First-principles data

We ran r2SCAN on tetragonal Hf3FeIr2 in P4/mmm (-1.2% (001) biaxial strain) and found that its volume is 16.6 Å³/atom.
We ran MACE-MPA-0 (machine-learned potential) on tetragonal ZnCoC4N4Se4 in I-4 and found that its lowest optical phonon at the zone centre (negative if imaginary) is 32.49 cm⁻¹.
When tetragonal ZrPd5Zn in P4/mmm is calculated with MACE-MPA-0 (machine-learned potential) (remark: without LO-TO splitting), the highest zone-center phonon is 219 cm-1.
When ScAgCuAl in F-43m is calculated with r2SCAN, the bulk modulus is 110 GPa.
We ran OFR2 on CrPt6Pb in P4/mmm and found that its density of states within about 0.2 eV of the Fermi level is 1.055 states/eV per atom, its spin polarisation near the Fermi level is 50.96 % and its largest spin moment on one atom is 2.904 μB.
We ran HSE06 on trigonal SnGeTe3 in P-31m and found that its calculated band gap is 0.00 eV.
We ran r2SCAN on orthorhombic Co3Si in Cmcm and found that its longitudinal speed of sound in a polycrystal is 6.814 km/s, its transverse speed of sound in a polycrystal is 3.700 km/s and its elastic Debye temperature is 561.5 K.
When tetragonal CeFeSi in P4/nmm (+2.25% (001) biaxial strain) is calculated with PET-OMat-S (machine-learned potential), the volume is 18.6 Å³/atom.
We ran SevenNet-0 (machine-learned potential) on monoclinic In2Al3Ga3P6Sb2 in Cm and found that its formation energy is -0.32 eV/atom.
When tetragonal MgCdSe2 in P4/mmm is calculated with WC, the formation energy is -0.90 eV/atom.
We ran HSE06 on scheelite-type LuVO4 in I41/a and found that its electron effective mass is 2.04 m_e.
We ran MACE-MPA-0 (machine-learned potential) on monoclinic NaSbSe2 in C2/c (constrained to the NaSbS2 lattice) and found that its shear modulus (Hill average) is 16.94 GPa, its Young's modulus (Hill average) is 43.33 GPa, its Poisson's ratio (Hill average) is 0.279, its longitudinal speed of sound in a polycrystal is 3.317 km/s, its transverse speed of sound in a polycrystal is 1.837 km/s and its elastic Debye temperature is 208.3 K.
When powellite (CaMoO4) (+2% biaxial strain in (001), no Poisson relaxation) is calculated with PBEsol, the static dielectric constant is 12.7. Experimentally, unstrained CaMoO4 (I41/a) has a static permittivity of 9.5 (ceramic, microwave, sintered with Y2O3-Li2O aid at 775 C).
When alpha-cristobalite SiO2 in P41212 is calculated with mBEEF, the hole mass (harmonic mean over directions) is 1.794 m_e.
We ran PET-MAD-S 1.6 (machine-learned potential) on Ba2MgHgAs4 in I-4m2 and found that its volume is 27.0 Å³/atom.
When In5AlP4Sb2 in Cm is calculated with vdW-DF-C09, the calculated band gap is 0.00 eV.